r²SCAN ΔSCF on r²SCAN+rVV10 geometries predicts that a surface Si atom (bonded to 3 Si, and to Sn of the adsorbate; level with the adsorbate-free surface's top heavy atom) beside the adsorbed product of the step Si-H* + Sn(NMe2)4 → Si-Sn(NMe2)3* + HNMe2 on hydrogen-passivated Si(100)-2×1 surface with a single H on every dimer atom (areal coverage of 0.85 per square nanometer) (remark: its lab check passed, but had no case like this; the product may have lower forms) has a BE(Si 2p3/2) relative to E$_{vac}$ of the surface prior to adsorption (single-line experimental calibration) of 103.99 eV, a binding energy offset of the silicon 2p3/2 photoemission peak from the substrate's own peak of 0.14 eV, a Si 2p3/2 CLS in the initial-state approximation, relative to the substrate peak of 0.14 eV and a Si 2p3/2 final-state shift vs. the substrate line of 0.00 eV.